DFT results

## a single Mo adatom at a close-packed step of Cu(100)
transition-state theory on PBEsol with r2SCAN+rVV10's prefactor results
remark: the same calculation in r2SCAN+rVV10 missed its lab check on barriers; the adatom is metastable, as it's lower once it enters or rearranges the surface
terrace diffusion hop rate per path at 25 °C: 250 s⁻¹
terrace diffusion hop rate per path at 100 °C: 26000 s⁻¹
terrace diffusion hop rate per path at 250 °C: 5.1e+06 s⁻¹
terrace diffusion hop rate per path at 400 °C: 9.6e+07 s⁻¹